Calculated properties

HSE06 ΔSCF on r²SCAN+rVV10 geometries predicts that an N atom (bonded to 2 C and Ti; one of 3 alike) of intact adsorbed Ti(NMe2)4 on F-terminated Si(100)-(2×1) (one F per dimer atom) (areal coverage of 0.85 per square nanometer) (remark: its lab check passed, but had no case like this; partly dissociated, with a bond stretched by over 18%; at best metastable, as a reacted form is lower) has a N 1s binding energy (referenced to the vacuum level of the adsorbate-free surface, calibrated to one measured line) of 403.99 eV.
HSE06 ΔSCF on r²SCAN+rVV10 geometries gives a surface N atom (bonded to 3 H and Hf; 1.0 Å above the adsorbate-free surface's top heavy atom) beside reacted HF (split into F (on Hf) and H (on N)) on aminated (001) surface of monoclinic HfO2 with 3.8 bridging NH2 and 3.8 bridging OH groups per nm² (areal coverage of 0.95 per square nanometer) (remark: its lab check passed, but had no case like this; the surface is metastable, as it has a lower form; other products may be lower) a N 1s binding energy (referenced to the vacuum level of the adsorbate-free surface, calibrated to one measured line) of 405.19 eV.
RPBE ΔSCF on r²SCAN+rVV10 geometries predicts that a surface N atom (bonded to 3 Ti, and to Zr of the adsorbate; level with the adsorbate-free surface's top heavy atom) beside the adsorbed product of the step N-H* + ZrCl4 → N-ZrCl3* + HCl on NH-terminated TiN(111) (1 ML of NH on the sites of the next N layer) (areal coverage of 1.08 per square nanometer) (remark: its lab check passed, but had no case like this; an idealized termination; the product may have lower forms) has an EB(N 1s) (EF = 0, calibrated to one experimental line) of 396.01 eV and a XPS chemical shift of N 1s from the substrate component of -1.21 eV.
r²SCAN ΔSCF on r²SCAN+rVV10 geometries gives an N atom (in C9H24HfN3; bonded to 2 C and Hf; one of 3 alike) of the adsorbed product of the step O-H* + Hf(NEtMe)4 → O-Hf(NEtMe)3* + HNEtMe on hydroxylated wurtzite ZnO(10-10), with 3.0 terminal OH, 3.0 bridging OH and 3.0 H2O per nm² (coverage 0.75 per nm²) (remark: its lab check passed, but had no case like this; the product may have lower forms) a N 1s binding energy (referenced to the vacuum level of the adsorbate-free surface, calibrated to one measured line) of 401.77 eV.
HSE06 ΔSCF on r²SCAN+rVV10 geometries predicts that a surface N atom (bonded to H and 2 Si; 0.3 Å below the adsorbate-free surface's top heavy atom) beside reacted Ta(NMe2)5 (split into C8H23N4Ta (on N and Si), H (on N) and C2H6N (on Si)) on clean β-Si3N4(0001) surface (areal coverage of 0.67 per square nanometer) (remark: its lab check passed, but had no case like this; the surface is metastable, as it has a lower form; other products may be lower) has a N 1s binding energy (referenced to the vacuum level of the adsorbate-free surface, calibrated to one measured line) of 403.44 eV and a XPS chemical shift of N 1s from the substrate component of 0.79 eV.
PBEsol ΔSCF on r²SCAN+rVV10 geometries gives an N atom (in C2H7Cl2HfN2; bonded to H, N and Hf) of the adsorbed product of the step O-HfCl3* + Me2NNH2 → O-HfCl2(NHNMe2)* + HCl (earlier: HfCl4 binds at O-H and loses Cl as HCl) on α-cristobalite SiO2(101) slab with single (Q3) silanols at a coverage of 4.9 nm⁻² (areal coverage of 0.61 per square nanometer) (remark: its lab check passed, but had no case like this; the product may have lower forms) a N 1s binding energy (referenced to the vacuum level of the adsorbate-free surface, calibrated to one measured line) of 404.17 eV.
PBEsol ΔSCF on r²SCAN+rVV10 geometries predicts that an N atom (in C4H12N2Ti; bonded to 2 C and Ti; accepting an H bond from O; one of 2 alike) of the adsorbed product of the step O-H* + O-Ti(NMe2)3* → (O)2Ti(NMe2)2* + HNMe2 (earlier: Ti(NMe2)4 binds at O-H and loses NMe2 as HNMe2) on hydroxylated hexagonal La2O3(0001), with 10.0 OH per nm² (coverage 0.83 per nm²) (remark: its lab check passed, but had no case like this; one of several forms of this termination; the surface is metastable, as it has a lower form; the product may have lower forms; a little less sure, as it converged slowly) has a N 1s binding energy (referenced to the vacuum level of the adsorbate-free surface, calibrated to one measured line) of 401.68 eV.